First-principles data

At the r²SCAN+rVV10 level, the reaction MoF6 → MoF5* + F* on bare Ru(0001) (1.01 nm² cell) shows a qB(reacting Ru, TS) from Bader charge analysis of 0.07 e, a qB(reacting Mo, TS) from Bader charge analysis of 2.32 e and a qB(reacting F, TS) from Bader charge analysis of -0.66 e.